First-principles data

| Compound | Space group | Functional | Highest polar LO phonon frequency [cm-1] |
|---|---|---|---|
| K3Nb(O2)4 | I-42m | DFT (r2SCAN) | 896 |
| LiB2N2H11 | P21/c | r2SCAN and r2SCAN+rVV10 | 3511 |
| Sr3Te2Se | P-3m1 | r2SCAN and r2SCAN+rVV10 | 181 |
| K2CdP2O7 | C2/c | DFT (r2SCAN) | 1228 |
| AuRhS2 | R-3m | DFT (r2SCAN) | 412 |
| 4H-SnSe2 | - | r2SCAN and r2SCAN+rVV10 | 259 |
| Pr2O2Te | I4/mmm | DFT (r2SCAN) | 532 |
| V2O3F | Imma | r2SCAN+U and HSE06 | 866 |
| V2MoSiO6 | P1 | r2SCAN+U and HSE06 | 778 |
| CsYZnSe3 | Cmcm | r2SCAN and r2SCAN+rVV10 | 250 |
| Fe2O(PO4) | C2/c | r2SCAN+U and PBEsol+U | 1095 |
| Co3O4 | Fd-3m | PBEsol+U | 699 |